Calculated properties

[EAM (force field)] orthorhombic Co3Cu (Pmmn, No. 59): cell volume per atom = 11.3 A^3/atom
[r²SCAN] tetragonal Sr2Pd3CuZn4 (P-4m2, No. 115), Al atom occupying a Zn lattice site (Al_Zn) (site 1 of 3), 12.5% Al: a = 4.339 Å, average nearest-neighbor distance at the 4-coordinate dopant site = 2.513 Å, relative variation of the volume per atom = 0.384 %
[PBEsol] tetragonal RuCo3Si4 (P4/mmm, No. 123): N(E) within ~0.4 eV of EF = 0.686 states/eV per atom
[HISS+SOC] cubic AuZn (P213, No. 198), (001) surface, 7.5 Å film (remark: doubtful: it includes the strain energy of another functional's geometry): γ_surf = 0.94 J m-2
[HSE06] tetragonal Cr3Rh4 (I4/mmm, No. 139), (100) surface, 5.3 Å film (remark: doubtful: the cells may differ in a second way, such as a distortion that only some of them made, so their differences needn't come from the stated change): WF = 4.72 eV
[HSE06] cubic Li2CaGe (Fm-3m, No. 225), Zn atom occupying a Li lattice site (Zn_Li), 1 in 32 (remark: doubtful: it includes the strain energy of another functional's geometry): substitutional energy = 1.24 eV
[optB86b-vdW] Ni5SiSe2, neutral Ni-on-Se antisite defect (Ni_Se) in a sheet, 32-atom cell, from the pure elements (remark: doubtful: it includes the strain energy of another functional's geometry): E_form = 2.92 eV
[r²SCAN] tetragonal Hf2Zr2MoWIr2 (P-4m2, No. 115): volumetric mass density = 14.10 g/cm³, nearest-neighbor distance averaged over all atoms = 2.843 Å, Mo–neighbour distance averaged over the 8 closest atoms = 2.842 Å, W–neighbour distance averaged over the 8 closest atoms = 2.848 Å
[WC] monoclinic Hg2Zn2S3Se (Cm, No. 8): conduction-band effective mass = 0.06 m_0
[r²SCAN] monoclinic In3AlN3As (Pm, No. 6): N(E) within ~0.4 eV of EF = 0.133 states/eV per atom
[r2SCAN+SOC] trigonal Ba6PtSb2 (P31m, No. 157), As atom occupying a Sb lattice site (As_Sb), 1 in 6: N(E) within ~0.4 eV of EF = 0.855 states/eV per atom
[PET-OMat-S (machine-learned potential)] monoclinic BaCoTe2O8 (C2/m, No. 12) (remark: without LO-TO splitting): ω_max(Γ) = 785 cm⁻¹
[r²SCAN] trigonal Ca9Sn3O2 (P-3m1, No. 164), Cd atom occupying a Ca lattice site (Cd_Ca) (14-fold site), 1 in 18: calculated highest occupied to lowest unoccupied eigenvalue gap = 0.000 eV
[LDA] rhombohedral Ca5Y3S8 (R-3m, No. 166), Pb atom occupying a Ca lattice site (Pb_Ca) (site 1 of 3), 1 in 10: N(E) within ~0.4 eV of EF = 0.277 states/eV per atom
[r2SCAN+rVV10] monoclinic NaMn3O6 (C2/m, No. 12), (010) surface, 16.9 Å film: maximum local spin moment = 3.356 Bohr magnetons
[BEEF-vdW] tetragonal MnCo4 (I4/m, No. 87), (110) surface, 11.6 Å film: magnetic moment per atom = 2.03 μB/atom
[PET-OMat-S (machine-learned potential)] orthorhombic Ca2SiTe2Se2 (Cmmm, No. 65) (remark: doubtful: the cell and its end members may not have kept one structure): mixing energy relative to Ca2SiSe4 and Ca2SiTe4 in the Cmmm structure = 61.76 meV/atom
[PBEsol] hexagonal YHg3 (P63/mmc, No. 194), (10-10) surface, 11.3 Å film: WF = 3.58 eV
[PBEsol] Co2Si3, (0001) film, about 9 Å thick, with Al for the outermost Si: calculated band gap = 0.00 eV
[HSE06] triclinic Ge8S3Se5 (P1, No. 1), neutral Ge monovacancy (V_Ge) (site 1 of 6), 32-atom cell, from the pure elements (remark: doubtful: it includes the strain energy of another functional's geometry): E_form = 1.67 eV
[r2SCAN+D3(BJ)] SrAg2GeS4 (I222), Cu substituting for Ag, 1 in 8: calculated maximum gap around the Fermi energy = 0.845 eV, calculated highest occupied to lowest unoccupied eigenvalue gap = 0.845 eV; vs expt.: undoped SrAg2GeS4 (tetragonal): band gap = 1.73 eV
[r2SCAN+D3(BJ)-ATM] orthorhombic strontium orthosilicate (Sr2SiO4) (Fddd, No. 70), (010) surface, 12.7 Å film: γ_surf = 1.35 J m-2
[r²SCAN] hexagonal BaHfAs2 (P63/mmc, No. 194), (11-20) surface, 10.0 Å film: WF = 3.24 eV
[r²SCAN] tetragonal TaMn4Al3 (P4/mmm, No. 123): a = 3.051 Å, c-axis length = 11.59 Å
[HSE06+D3(BJ)] monoclinic RuInI6 (C2, No. 5), atomically thin sheet, 1 layer: magnetic moment per atom = 0.12 μB/atom
[HSE06] tetragonal Pd8In (I4/mmm, No. 139), (110) surface, 11.8 Å film: WF = 4.97 eV
[HSE12s+SOC] monoclinic Sr2LuBiO6 (P21/c, No. 14), (010) surface, 8.9 Å film (remark: doubtful: it includes the strain energy of another functional's geometry): γ_surf = 1.23 J m-2
[r²SCAN] AgAlTe2 (Pmn21): ΔEf = -0.36 eV atom⁻¹
[MS1] chalcopyrite cadmium tin phosphide, Bi atom occupying a P lattice site (Bi_P), 1 in 16: calculated maximum gap around the Fermi energy = 0.493 eV, calculated highest occupied to lowest unoccupied eigenvalue gap = 0.493 eV; vs expt.: undoped CdSnP2 (chalcopyrite, I-42d): band gap = 1.17 eV (direct, lowest interband transition A)
[PBEsol] TiIrO4 (I41md): isotropic shear modulus μ (Hill approximation) = 85.95 GPa, Young's modulus (Voigt–Reuss–Hill average) = 232.2 GPa, stiffness matrix element C11 = 495.1 GPa, stiffness matrix element C12 = 50.25 GPa, stiffness matrix element C13 = 228.0 GPa, stiffness matrix element C33 = 334.6 GPa
[PBEsol] monoclinic Sc6PtSe5 (C2/m, No. 12), (010) surface, 17.2 Å film: N(E) within ~0.2 eV of EF = 0.446 states/eV per atom
[r²SCAN] BaY2S3 (P-3m1), (10-10) surface, 13.8 Å film: N(E) within ~0.2 eV of EF = 0.427 states/eV per atom